Computed values

HSE06 gives VWCN (Pmn2$_{1}$) a theoretical E$_{gap}$ of 0.00 eV. r²SCAN gives Sr$_{3}$PbSe$_{4}$ (strontium lead selenide) (Pmmm) a theoretical E$_{gap}$ of 2.28 eV. HSE06 gives BePbS$_{2}$ (beryllium lead sulfide) (C2/m) a theoretical E$_{gap}$ of 0.76 eV. PBEsol+D3(BJ) gives MgGa$_{2}$GeN$_{4}$ (I$\bar{4}$2m) (-1% [001] uniaxial strain) a theoretical E$_{gap}$ of 2.15 eV. HSE06 predicts that ordered Cs$_{0.5}$Li$_{0.5}$I (P4/nmm) has a theoretical E$_{gap}$ of 4.45 eV. LDA gives Ti$_{2}$CoPtNi$_{2}$Zn$_{2}$ (C222) a theoretical E$_{gap}$ of 0.00 eV. DSH gives CdMg$_{2}$O$_{3}$ (cadmium magnesium oxide) (P3m1) a theoretical E$_{gap}$ of 3.86 eV. HSE06 predicts that TlCdInCl6 (P312) has a theoretical E$_{gap}$ of 4.41 eV.